{"formula": "IrFeHf", "sg": "Imma", "case": "193Ir Mössbauer parameters", "xc": "r²SCAN", "quadrupole splitting ΔE_Q of Ir [mm/s]": -3.18, "principal EFG component V_zz at the Ir site [×10²¹ V/m²]": -20.6, "η_Q(Ir)": 0.03}
{"formula": "Er3Si5 in contact with AlGaN2(000-1)", "xc": "r²SCAN", "energy per unit interface area [J m⁻²]": 0.73}
{"formula": "CuFeSc4", "sg": "P4/mmm", "xc": "r²SCAN", "mean spins by Hirshfeld partitioning (Fe) [μB]": 2.08}
{"formula": "TiSnO4", "sg": "Cm", "case": "neutral Ti vacancy, site 2a at 0 0 0, Ti-rich", "xc": "r²SCAN", "defect formation energy without geometry optimisation [eV]": 17.32, "net magnetic moment change Δμ [μB]": 2}
{"formula": "ilmenite magnesium titanium trioxide", "case": "structure from r2SCAN relaxation", "xc": "G0W0@r2SCAN", "calculated lowest direct bandgap [eV]": 5.73, "observed": "band gap 3.7 eV (geikielite)"}
{"formula": "Ti5Si4", "sg": "Pnma", "case": "Si and Ti on each other's sites, charge: 0", "xc": "r²SCAN", "formation energy of a close antisite pair [eV]": 3.77}
{"formula": "ZrPO4F", "sg": "C2/c", "case": "tantalum at the zirconium position, growth conditions giving the lowest defect formation energy", "xc": "r2SCAN with HSE06 band edges", "midgap formation energy [eV]": 0.12}
{"formula": "Ba2As", "sg": "Cmce", "xc": "r2SCAN+rVV10", "formation enthalpy [eV atom⁻¹]": -1.09}